Simulation summary

Task: estimate the r2SCAN+rVV10 result for originally bare cubic-phase TaN(100) in which 7.8 N per nm² were replaced by 2 O apiece (simulation cell with a 0.77 nm² cross-section parallel to the surface) (remark: a rebuilt layer, which a real surface needn't reach; from a provisional projection; r2SCAN+rVV10's magnetism here may be an artefact; the slab may be too thin; the starting surface has a lower form).
Answer: mean O-Ta ICOHP (added O bonded to 2 Ta) -6.94 eV and mean O-Ta bond order ICOBI (added O bonded to 2 Ta) 0.90